DFT results

| formula | space group | system | functional | ΔE$_{f}$ [eV] |
|---|---|---|---|---|
| In2Al2AsSb3 | Pmm2 | neutral As-on-Al antisite (next to 2 As and 2 Sb), 32-atom cell, from the pure elements | GGA-PBE | 1.3 |